Simulation summary

We ran r²SCAN+rVV10 on Cs3O [P63/mcm] and found that its electron population outside the atomic regions per formula unit is 0.12.